Computed values

Crystal & Space group & Case & Functional & Result \\
\hline
PtCo2Si6 & No. 164 & - & LDA (VWN) & DOS near E_F (about ±0.2 eV) 0.255 states/eV per atom \\
PbSiAs2 & No. 160 & - & PBE & DOS near E_F (about ±0.2 eV) 0.500 states/eV per atom; avg. Fermi velocity v_F 6.254 10⁵ m/s \\
WC-type NbN & No. 187 & +2.25% biaxial strain in the (0001) plane & PBEsol & DOS near E_F (about ±0.2 eV) 0.137 states/eV per atom; energy difference ΔE with respect to the unstrained lattice 24.38 meV atom⁻¹; average in-plane stress (tensile positive) 15.89 GPa \\
TaGaCGe & No. 156 & - & PBEsol & DOS near E_F (about ±0.2 eV) 0.378 states/eV per atom \\